Simulation summary

When LaNbO8TaY in C2 is calculated with AM05 (remark: doubtful: it includes the strain energy of another functional's geometry), the formation energy referenced to the C2 phases of LaYNb2O8 and LaYTa2O8 is 0.466 meV atom⁻¹.